Simulation summary

MnMgBi$_{2}$O$_{6}$ in No. 14 by HSE06 hybrid DFT → calculated minimum direct band gap 2.78 eV